Simulation summary

Crystal, Case, Theory, Remark, Result
the gas-phase ligand exchange Ru(Me-amd)2(CO)2 + SiH(CH3)3 → RuH(Me-amd)(CO)2 + Si(CH3)3(N(C(CH3)(NCH3))(CH3)), "Me-amd: N,N'-dimethylacetamidinate", ωB97X-D3(BJ) (ωB97X-V for some structures), -, ΔS_rxn at 298 K and 1 bar 19.1 J/(mol K); change in zero-point energy on reaction 1.2 kJ/mol
vapor-phase ligand metathesis of RuCl₄ with Si₂H₆ giving RuHCl₃ and SiH₃SiH₂Cl, -, ωB97X-D3(BJ), a ground state's spin is unsure, ΔS_rxn at 298 K and 1 bar 25.0 J/(mol K); change in zero-point energy on reaction 3.4 kJ/mol
MoCl₂I₃ + HI → MoClI₄ + HCl (gas-phase protonolysis), -, ωB97X-D3(BJ), -, ΔS_rxn at 298 K and 1 bar -16.2 J/(mol K); change in zero-point energy on reaction 1.9 kJ/mol
vapor-phase ligand metathesis of NbHCl₄ with BH₃ giving NbH₂Cl₃ and BH₂Cl, -, ωB97X-D3(BJ), -, ΔS_rxn at 298 K and 1 bar 30.0 J/(mol K); change in zero-point energy on reaction -0.7 kJ/mol
gas-phase reaction ZrF4 + NH3 → ZrF3(NH2) + HF, -, PBE0-D3(BJ), not checked against measurements, entropy of reaction at 298 K and 1 bar 27 J/(mol K)
WO₂Cl₂ + CH₃CH₂OH → WO₂(CH₃CH₂O)Cl + HCl (gas-phase protonolysis), -, ωB97X-D3(BJ), -, ΔS_rxn at 298 K and 1 bar -15.3 J/(mol K); change in zero-point energy on reaction -10.2 kJ/mol
gas-phase abstraction Rh(MeCp)(chd) + Cl → Rh(cyclo[CH2CHCHCHCHCH])(MeCp) + HCl, "chd: 1,3-cyclohexadiene", ωB97X-D3(BJ), -, ΔS_rxn at 298 K and 1 bar 36.3 J/(mol K); change in zero-point energy on reaction -17.7 kJ/mol
gas-phase protolysis TiCp(OH)Cl2 + H2O → TiCp(OH)2Cl + HCl, -, ωB97X-D3(BJ), -, ΔS_rxn at 298 K and 1 bar -3.7 J/(mol K); change in zero-point energy on reaction -7.7 kJ/mol
gas-phase Ir(hfac)(CO)₂ + SiH₂Cl₂ oxidative addition yielding IrH(SiHCl₂)(hfac)(CO)₂, hfac: hexafluoroacetylacetonate, ωB97X-D3(BJ), -, ΔS_rxn at 298 K and 1 bar -160.9 J/(mol K); change in zero-point energy on reaction 2.4 kJ/mol
vapor-phase ligand metathesis of RuCl₄ with AlI₃ giving RuCl₃I and AlClI₂, -, ωB97X-D3(BJ), a ground state's spin is unsure, ΔS_rxn at 298 K and 1 bar 19.0 J/(mol K); change in zero-point energy on reaction 0.3 kJ/mol
the gas-phase protolysis BCl3 + CH3SH → BCl2SCH3 + HCl, -, ωB97X-D3(BJ), -, ΔS_rxn at 298 K and 1 bar -11.1 J/(mol K); change in zero-point energy on reaction -2.6 kJ/mol
the gas-phase insertion BBr3 + SiF2 → BBr2SiBrF2, -, ωB97X-D3(BJ), -, ΔS_rxn at 298 K and 1 bar -153.2 J/(mol K); change in zero-point energy on reaction 7.7 kJ/mol